* monoclinic HfO2, Mg–W defect pair (Mg_Hf–W_Hf), charge -2, spin 1, about C1 symmetry, nucleus: W with 7 O at 1.96 to 2.22 Å, part of the defect and with the most spin: HSE06 (remark: transition-metal guests' couplings missed their lab check; the orbital term is left out, and may be large; the isotropic part lacks core polarization; in a test radical the isotropic part was over 25% off the all-electron value) ¹⁸³W anisotropic HFCC (A∥ − A_iso)/2 10.4 MHz
* fluorinated α-phase Al2O3(0001) with 10.2 F per square nanometre, reaction Al(CF3COO)2* + F* → Al vacancy + AlF(CF3COO)2(g) at a top Al atom (originally bonded to 3 F and 3 O), 1.37 nm² supercell with the surface rebuilt: rev-vdW-DF2//r2SCAN+rVV10 (remark: not checked against measurements; the surface has many rebuilt forms, and lower ones may exist) energy to desorb the etch product 5.18 eV
* Si(110) with a monolayer of H (one on each outermost Si atom), etch step F2(g) → F (on the site's neighbour Si) + F (on the site's own Si), with the surface's Si-Si parted (the first reaction of F2 near the Si-Si back bond of (*Si)(*SiH)SiF2; once the site has reacted with 1 HF), cell area 1.25 nm²: transition-state theory on HSE06-D3(BJ)//r2SCAN+rVV10 with a ωB97M-V cluster correction (remark: r2SCAN+rVV10 missed its lab check on barriers; another bond may react more easily; its electronic state is in doubt; the saddle may be that of another motion) log10(r/s⁻¹) for barrier crossing per vacant site from the gas at 1 Torr and 25 °C 4.3, log10(r/s⁻¹) for barrier crossing per vacant site from the gas at 1 Torr and 250 °C 4.2, log10(r/s⁻¹) for barrier crossing per vacant site from the gas at 1 Torr and 600 °C 4.2
* α-cristobalite SiO2(101) with 4.9 single silanols per nm², etch step (*O)SiF2(CH3) + H2O(g) → *OH + SiF2(CH3)(OH)(g) (H2O breaking the last Si-O back bond), 1.63 nm² cell: r2SCAN+rVV10 highest occupied level of the slab relative to the vacuum level before reaction -8.14 eV, lowest unoccupied orbital energy of the initial slab on the absolute vacuum scale -1.44 eV, Δμ_z per cell (TS − initial surface, z pointing out of the surface) -0.39 e Å
* β-Si3N4(0001) with 6.0 NH2 and 6.0 NH per nm², band of the Hf-N stretch of NH2 bonded to Hf (mixed with the motion of the slab's own bonds; the higher in wavenumber of 2 such; one mode per cell) at the reacting site before the step N-HfCl(NH2)2* + NH3 → N-Hf(NH2)3* + HCl (earlier: HfCl4 binds at N-H and loses Cl as HCl, then NH3 replaces the grafted group's Cl with NH2, releasing HCl (twice)), 1.5 nm² cell: rev-vdW-DF2 (remark: not checked against measurements; less sure, as it couples to atoms that were held) out-of-plane IR intensity per cell 14 km/mol
* reaction Ru(CH2CHCHCH2)(PhEt)* + O* → Ru(cyclo[C(CHCH3)CHCHCHCHCH])(CH2CHCHCH2)* + OH* on Ru(0001) precovered with 7.5 O per nm², 1.59 nm² cell, PhEt: ethylbenzene: harmonic transition-state theory on r2SCAN+rVV10//rev-vdW-DF2 (remark: the same calculation in rev-vdW-DF2 missed its lab check on clean surfaces' barriers; an adsorbate's ring lies on the surface, and has nearly left its metal; an adsorbed state may be short-lived; the barrier may be far too high, as the path may not begin at the reactant's lowest pose; the barrier may be too low, as DFT didn't follow the whole path; may be too fast, as any rise to the separated fragments isn't counted) log₁₀(k_1/s⁻¹), forward step, per site with θ = 1 for each adsorbed reactant, T = 200 °C 0.4, log₁₀(k_1/s⁻¹), forward step, per site with θ = 1 for each adsorbed reactant, T = 300 °C 2.6, log₁₀(k_1/s⁻¹), forward step, per site with θ = 1 for each adsorbed reactant, T = 400 °C 4.1
* monoclinic ZrO2 (space group P2_1/c), Sb interstitial, in the most stable geometry along its diffusion pathway: PBEsol (remark: a rival form or path lies close; not checked against measurements) relaxation volume of the defect with charge -1, electron chemical potential at the VBM 26.6 Å^3, relaxation volume for q = -1, E_F at the CBM 25.6 Å^3
* 4H-SiC, Al interstitial, 4H polytype, +1 charge state, free-carrier scattering neglected, directionally averaged: PBEsol (partly with r2SCAN force constants) + T-matrix and Boltzmann transport (remark: the same calculation in r2SCAN missed its lab check on dopants that give free carriers; the defect's scattering is probably a little low; rough, as it's largely extrapolated to long waves; from a small supercell, whose images affect the defect strongly) κ_L at 300 K with 1 × 10²¹ defects/cm³ 73.2 W/m·K